DFT results

monoclinic TiCrCN (Cm, #8), biaxial ε∥ = +1%, (001) plane by PBEsol => V/N 9 A^3/atom
h-BN, under biaxial strain of +2% in the (0001) plane, other dimensions fixed by GFN1-xTB (tight binding) => softest optical mode frequency at q = 0 (negative if unstable) 20.09 cm⁻¹